Calculated properties

compound  symmetry  functional  remark  energy of mixing from Sc2InN and Sc2InP in the R-3m structure [meV/atom]
monoclinic Sc6In3P2N  C2/m, monoclinic  LDA  doubtful: it includes the strain energy of another functional's geometry  41.68